First-principles data

* In4SbAs3 (P-43m): PET-OMAD-S (machine-learned potential) longitudinal wave speed c$_{L}$ in a polycrystal 3.878 km s⁻¹, v$_{t}$ (polycrystal) 2.096 km s⁻¹, Debye temperature Θ$_{D}$ from the average sound velocity 224.7 K
* B2 IrAl (Pm-3m): GGA-PBEsol longitudinal wave speed c$_{L}$ in a polycrystal 5.306 km s⁻¹, v$_{t}$ (polycrystal) 2.717 km s⁻¹, Debye temperature Θ$_{D}$ from the average sound velocity 381.7 K
* sulvanite Cu$_{3}$NbTe$_{4}$: PET-OMAD-S (machine-learned potential) longitudinal wave speed c$_{L}$ in a polycrystal 2.988 km s⁻¹, v$_{t}$ (polycrystal) 1.660 km s⁻¹, Debye temperature Θ$_{D}$ from the average sound velocity 187.5 K
* cubic zirconium monophosphide (ZrP) (Fm-3m): PET-OMAD-S (machine-learned potential) longitudinal wave speed c$_{L}$ in a polycrystal 6.197 km s⁻¹, v$_{t}$ (polycrystal) 3.234 km s⁻¹, Debye temperature Θ$_{D}$ from the average sound velocity 411.6 K
* Au (Fm-3m), at 6 GPa: PET-OMAD-S (machine-learned potential) longitudinal wave speed c$_{L}$ in a polycrystal 3.391 km s⁻¹, v$_{t}$ (polycrystal) 1.106 km s⁻¹, Debye temperature Θ$_{D}$ from the average sound velocity 147.7 K; vs measured: Au (Fm-3m) at ambient pressure: longitudinal speed of sound = 3.24 km/s (approximate), transverse speed of sound = 1200 m/s (293 K, hard-drawn); Au (fcc, Fm-3m) at ambient pressure: Debye temperature = 165 K
* MoSi2-type OsAl$_{2}$, +0.5% biaxial strain in the (110) plane: GGA-PBEsol longitudinal wave speed c$_{L}$ in a polycrystal 6.321 km s⁻¹, v$_{t}$ (polycrystal) 3.881 km s⁻¹, Debye temperature Θ$_{D}$ from the average sound velocity 530.9 K
* In2AlN3 (P-3m1), +2.4% uniaxial strain along [0001]: GGA-PBEsol longitudinal wave speed c$_{L}$ in a polycrystal 6.782 km s⁻¹, v$_{t}$ (polycrystal) 3.911 km s⁻¹, Debye temperature Θ$_{D}$ from the average sound velocity 575.7 K
* MgZnSe2 (P3m1), -0.5% biaxial strain in the (0001) plane: GGA-PBEsol longitudinal wave speed c$_{L}$ in a polycrystal 4.377 km s⁻¹, v$_{t}$ (polycrystal) 2.105 km s⁻¹, Debye temperature Θ$_{D}$ from the average sound velocity 244.1 K